Computed values

Within r2SCAN on HSE06 geometries, N on O's site next to interstitial Li in monoclinic HfO2 (space group P21/c) (charge +1, spin 1/2, on the O site with 3 Hf at a mean 2.08 Å, about C1 symmetry, nucleus: Hf with 6 O at 2.03 to 2.25 Å and 1 N at 2.22 Å, 2.22 Å from the atom with the most spin) (remark: this charge is never the stable one; the isotropic part lacks core polarization) is found to have a Hf-177 isotropic HFCC of -12.7 MHz and a ¹⁷⁷Hf anisotropic hyperfine parameter b (A∥ = a + 2b) of 0.72 MHz.